First-principles data

CInTaTi (space group P63mc) by HSE (remark: without LO-TO splitting) -> highest phonon wavenumber at q = 0 (without LO–TO splitting) 667 cm-1
Zr2Sn (space group I4/mcm) by PET-MAD-S 1.6 (machine-learned potential) (remark: without LO-TO splitting) -> highest phonon wavenumber at q = 0 (without LO–TO splitting) 243 cm-1
CuLaSc2 (space group P4mm), in the LaY2Cu lattice by GGA-PBEsol (remark: without LO-TO splitting) -> highest phonon wavenumber at q = 0 (without LO–TO splitting) 166 cm-1
CuHfNbRu (space group Pmmm) by HSE (remark: without LO-TO splitting) -> highest phonon wavenumber at q = 0 (without LO–TO splitting) 223 cm-1